We ran r2SCAN+rVV10 on RbCu2IBr2 in P21/m and found that its number of electrons in occupied 4p states per Br atom is 5.6 and its DOS-weighted average of E − E_VBM over occupied Br 4p states is -3.00 eV. We ran r2SCAN meta-GGA on Ir-193 Moessbauer spectrometry of Ir5Fe2Mn in Pbam and found that its average Mössbauer isomer shift (IS) referenced to iridium metal is 0.47 mm/s. We ran r2SCAN+rVV10 on TlNaRb2Br4 in P2/m and found that its formation energy per atom is -1.64 eV atom⁻¹. We ran r2SCAN+U on Ga2CoTeO8 in Cmmm and found that its ΔE to next VB (same spin) is 0.24 eV. When V2TiN in P4/nmm is calculated with r2SCAN meta-GGA, the average Bader charge of Ti is 1.65 e, the average Bader charge of V is 0.10 e and the average Bader charge of N is -1.85 e. We ran r2SCAN meta-GGA on CrN in P63/mmc and found that its lightness in the CIE L*a*b* color space is 73, its a* is -4, its color parameter b* is 4 and its CIELAB chroma is 5. When Rh3CoTi4 in P4/mmm is calculated with r2SCAN meta-GGA, the average Bader charge of Ti is 1.40 e, the average Bader charge of Co is -1.25 e and the average Bader charge of Rh is -1.45 e. We ran r2SCAN meta-GGA on In2PtY in Cmcm and found that its unscreened free-carrier plasma energy ħω_p is 3.93 eV, its lowest bare plasma energy over all polarisations is 3.32 eV, its first (lowest) plasmon energy is 12.64 eV, its Q_LSP (−ε′/ε″) at 633 nm is 0.08, its solar absorptance αs (opaque) is 44 % and its luminous transmittance T_lum for a 10 nm thin film is 24 %. We ran r2SCAN meta-GGA on AlPtMgBa in R3m and found that its Ba 5d partial density of states at the Fermi level per eV per Ba atom is 0.71, its Pt 5d partial density of states at the Fermi level per eV per Pt atom is 0.19 and its Al 3p partial density of states at the Fermi level per eV per Al atom is 0.57. We ran r2SCAN+rVV10 shifted to the HSE06 gap on C22H28MgN2O10 in P-1 and found that its refractive index (589 nm, 53° from c) is 1.48, its refractive index at 589 nm for light polarized at 23° to b is 1.83 and its refractive index (589 nm, 39° from c) is 2.06. When NbAlB4 in P6/mmm is calculated with r2SCAN meta-GGA, the main component Vzz of the EFG tensor at Nb is 3.86 ×10²¹ V/m², the asymmetry parameter η of the Nb EFG tensor is 0.00, the Nb NQCC (absolute value) is 29.8 MHz, the highest zero-field quadrupole resonance frequency of the Nb nuclei is 4.97 MHz, the main component Vzz of the EFG tensor at Al is 0.83 ×10²¹ V/m² and the asymmetry parameter η of the Al EFG tensor is 0.00. When Mg6ScCa in P4/mmm is calculated with r2SCAN meta-GGA, the number of electrons in occupied 3d states per Sc atom is 2.3 and the mean energy of the filled scandium 3d states measured from the Fermi level is -0.88 eV. We ran r2SCAN+rVV10 on AlPtCa2 in R3m and found that its (ρλ)_max (worst transport axis) is 18.3 ×10⁻¹⁶ Ω m². We ran r2SCAN meta-GGA on La3N2Se in P-3m1 and found that its minimum lanthanum–nitrogen bond distance d_min is 2.58 Å and its minimum lanthanum–selenium bond distance d_min is 3.07 Å. We ran r2SCAN meta-GGA on AlZn6Pd2 in C2/m and found that its incompressibility is 107 GPa. We ran r2SCAN meta-GGA on Ni2Mn3 in P4/mmm and found that its fractional change in magnetic moment per fractional change in volume is 0.47 and its bulk modulus −V(∂P/∂V) is 128 GPa.